First-principles data

Q: What does r2SCAN give for AtKO₃ (R3m, no. 160)?
A: The ΔE_hull is 0.0 meV atom⁻¹, the density ρ is 5.87 g/cc and the formation energy with SOC is -0.870 eV per atom.